TaHf₂C₃ (space group P3̄m1, trigonal) was studied in r2SCAN meta-GGA, where its mean atomic volume equals 12.0 Å³ per atom.